[DFT (r2SCAN)] La3O4Br in Amm2: net magnetic moment μ = 0.00 μ_B/atom
[r2SCAN+rVV10] Ge23Si4 in Fd-3m: E_form = 0.01 eV atom⁻¹
[r2SCAN+rVV10] Cs3CdI5 (cesium cadmium iodide) in I4/mcm: volume = 46.9 Å3/atom
[DFT-PBEsol] B19 AuCd: room-temperature resistivity = 6.3 μΩ cm
[DFT (r2SCAN)] CaRh6BeSi3 in P-6m2: E_form = -0.78 eV atom⁻¹
[DFT (r2SCAN)] CsLi2Cl3 in Imm2: density = 2.75 g cm⁻³, formation energy ΔEcp relative to the most competing phases = 6 meV/atom, cohesive energy = 3.43 eV atom⁻¹
[PBEsol, harmonic] IrSbS in Pca2_1, element: Sb: Sb RMS thermal displacement per Cartesian direction at 298 K from PBEsol = 0.058 Å
[the Bethe-Salpeter equation (on r2SCAN's bands)] RbTl2F3 in I4/mmm: BSE binding energy of the lowest singlet exciton = 0.517 eV
[hybrid DFT (HSE06)] Sn2(BF4)F3 in P3m1: calculated min. direct gap = 5.56 eV
[a learned potential, Reuss's bound at 300 K, on a structure that the potential relaxed and DFT didn't] Ti3Nb2BP3 in P6_3/mcm: MLIP-predicted bulk modulus (Reuss average) at room temperature = 184.4 GPa
[DFT-PBEsol] Rb2K7(BH4)2 in I-4m2: volume = 34.9 Å3/atom
[DFT (r2SCAN)] Sr(OCN)2 in Fdd2: maximum phonon frequency ω_max at the Gamma point (no NAC) = 2259 cm⁻¹, position of the strongest infrared absorption line in the range 1800 to 2500 cm⁻¹ = 2251 cm⁻¹, intensity of the strongest IR band in the 1800–2500 cm⁻¹ region relative to the total IR intensity at all frequencies = 47 %, IR intensity of the strongest mode between 1800 and 2500 cm⁻¹ = 1672 km/mol per formula unit, ΣI_IR/V (1800–2500 cm⁻¹) = 26.77 km/mol per Å³
[r2SCAN, quasi-harmonic to first order] MgRuSb (magnesium ruthenium antimonide) in P4/nmm: r2SCAN-calculated average linear thermal expansivity at room temperature = 9.7 ppm/°C, average linear thermal expansion coefficient from 300 to 1000 K calculated with r2SCAN = 10.3 ppm/°C, r2SCAN-calculated mean Grüneisen constant at room temperature = 1.38, r2SCAN thermal pressure coefficient at room temperature = 2.76 MPa/K
[r2SCAN+D4] ZrNCl in P4/nmm: E_form = -1.99 eV atom⁻¹
[hybrid DFT (HSE06)] Hg2IF3 in Cm: calculated band gap = 1.72 eV
[DD-r2SCANH with spin-orbit coupling] CdAlSbTe in R3m: calculated band gap = 1.70 eV
[r2SCAN+rVV10] Cs2NaNbS4 (cesium sodium niobium sulfide) in I-42m: volume = 31.2 Å3/atom
[DFT (r2SCAN)] Tl2Bi2MgTe5 (thallium bismuth magnesium telluride) in P3m1: net magnetic moment μ = 0.00 μ_B/atom
[r2SCAN+rVV10] LuAgSe2 (lutetium silver selenide) in P2_12_12_1: volume = 23.6 Å3/atom
[DFT (r2SCAN)] BeHfF6 (beryllium hafnium fluoride) in Cmcm: calculated band gap = 7.27 eV
[DD-r2SCANH with spin-orbit coupling] PbHfO3 (lead hafnium oxide) in R3c: difference between the lowest direct and fundamental band gaps (E_dir − Eg) in DD-r2SCANH = 0.00 eV
[r2SCAN+rVV10] W(BO3)2 in P-3: density = 5.03 g cm⁻³, formation energy ΔEcp relative to the most competing phases = 111 meV/atom, cohesive energy = 6.59 eV atom⁻¹
[rev-vdW-DF2] Na2Tl2OBr2 in I4/mmm: volume = 26.8 Å3/atom
[DFT (LDA)] Be7NbO9F in P2: volume = 7.8 Å3/atom
[DFT-PBEsol] intermetallic SrCuPb in P6_3/mmc: volume = 26.6 Å3/atom
[DFT (r2SCAN)] CaLuNi2Ge4 in Amm2: volume = 17.5 Å3/atom
[r2SCAN+rVV10] Hg3S2I2 in Imma: E_form = -0.29 eV atom⁻¹
[r2SCAN+rVV10] Ba2VN3 in P-1: E_form = -1.30 eV atom⁻¹
[r2SCAN+rVV10] Ge2(OH)Br·H2O in Cm: volume = 15.8 Å3/atom
[r2SCAN+rVV10] LuOCl in R-3m (remark: without LO-TO splitting): ω_max(Γ) = 506 cm⁻¹
[r2SCAN+rVV10] RbAg3Se2 (rubidium silver selenide) in C2/m: calculated band gap = 0.32 eV
[PBEsol with the coupling to phonons] CaRh6Si4 (calcium rhodium silicide) in P-6m2: electronic specific heat coefficient γ = 10.19 mJ/(mol K²)